LDA gives Ni3O in P6322 a density of states within about 0.2 eV of the Fermi energy of 1.377 states/eV per atom and a largest local spin magnetic moment μ_spin of 0.000 μ_B. HSE06 predicts that CoCuAl2 in I4/mmm has a density of states within about 0.2 eV of the Fermi energy of 0.311 states/eV per atom. mBEEF gives InGa4P2N2Sb in Cm a density of states within about 0.2 eV of the Fermi energy of 0.108 states/eV per atom. TASK gives Nb3Al4 in I4/mmm a density of states within about 0.2 eV of the Fermi energy of 0.597 states/eV per atom. LDA gives TiAg2Al in Fm-3m a density of states within about 0.2 eV of the Fermi energy of 0.576 states/eV per atom and a mean carrier speed at the Fermi energy of 3.945 10⁵ m/s. PBEsol predicts that Ti8Pt in I4/mmm has a density of states within about 0.2 eV of the Fermi energy of 1.761 states/eV per atom. BEEF-vdW predicts that Co2Ni3Al3 in Amm2 (at 10 GPa) has a density of states within about 0.2 eV of the Fermi energy of 0.648 states/eV per atom, a near-E_F spin polarization of -52.60 % and a largest local spin magnetic moment μ_spin of 0.829 μ_B. PBEsol gives PdFe4Co4Ni in P4mm a density of states within about 0.2 eV of the Fermi energy of 0.666 states/eV per atom and a largest local spin magnetic moment μ_spin of 2.736 μ_B.